Computed values

Ti4ON3 in Pm-3m, #221 by DFT (r2SCAN) => net spin moment 0.00 μB/atom